Simulation summary

## B2 C1 Rh2 Th1 (100) surface (I4/mmm), 5.8 Å thick film
r2SCAN+SOC results
electronic DOS in a window of about ±0.2 eV centered on the Fermi energy: 0.470 states/eV per atom

## Ir5Rh4 (Immm), (010) surface, 8.1 Å film
HISS results
work function: 4.5 eV

## MgIr2Sn2 (P-3m1), (11-20) surface, 8.9 Å film
vdW-DF-cx results
electronic DOS in a window of about ±0.2 eV centered on the Fermi energy: 0.563 states/eV per atom

## Pd1 Sn1 Zr1 (P63/mmc), neutral tin-site vacancy (V_Sn), 36-atom supercell, elemental reference states
PET-MAD-S 1.6 (machine-learned potential) results
E_form: 2.3 eV

## Bi1 Sb1 Ti2 Zr2 (100) surface (I4mm), 4.0 Å thick film
PET-MAD-S 1.6 (machine-learned potential) results
surface energy γ: 1.6 J m-2

## orthorhombic BaCu2S2, neutral sulfur-site vacancy (V_S) (site 1 of 2), simulation box of 40 atoms
r2SCAN0 results
theoretical widest gap in the density of states around EF: 3.033 eV
theoretical energy gap between occupied and unoccupied states: 3.033 eV
experiment: undoped BaCu2S2 (α, Pnma): band gap = 2.3 eV

## Cs2 Fe1 H6 Na1 (P-3m1)
DFT-HSE06 results
magnetic moment per atom: 0.1 μB per atom

## CoNi2Cu (R-3m)
PET-OMat-S (machine-learned potential) results
c44: 67.20 GPa
Poisson's ratio (Hill): 0.304
speed of sound (longitudinal, polycrystalline): 5.663 km s⁻¹
S-wave velocity of the polycrystalline material: 3.004 km s⁻¹
θD from elastic constants: 449.2 K

## ZrTiSe2Te2 (P2/m), sheet, 3 layers
rVV10 results
energy of cleavage: 0.4 J m-2

## Nb4WSi3 (I4/mcm), (101) surface, 6.7 Å film
DFT-HSE06 results
work function: 4.0 eV

## Ba2PdGe, (11-20) film, about 9 Å thick (on the ordered crystal's own axes), with Ni for the outermost Pd
DFT-PBEsol results
average nearest-neighbor distance: 2.748 Å
vertical height h between the lowest and highest atoms: 6.736 Å
nearest-neighbour distance from a substitution site to the rest of the slab: 2.330 Å

## C2 Cr1 Ti1 (P63/mmc), silicon-for-carbon substitution (Si_C), 1 of 16 replaced
DFT (LDA) results
remark: doubtful: it includes the strain energy of another functional's geometry
ΔE_sub: 2.6 eV

## TiAgAl2 (I-4m2), (100) surface, 3.9 Å film
r2SCAN+SOC results
work function: 3.9 eV

## Ba1 Si6 (Cmcm), neutral silicon-site vacancy (V_Si) (site 2 of 3), simulation box of 28 atoms
DFT-r2SCAN results
average outward movement of the atoms coordinating the defect site: -0.048 Å
largest displacement magnitude among host-lattice atoms: 0.226 Å

## Co1 Si1 Zr1 (P21/m)
DFT-HSE06 results
remark: doubtful: the average over energy may be far from the value at the Fermi level itself, and can even change the other way
electronic DOS in a window of about ±0.4 eV centered on the Fermi energy: 0.468 states/eV per atom

## Ga1 In1 Li1 Na1 S4 (I-4)
HSEsol results
theoretical bandgap: 3.6 eV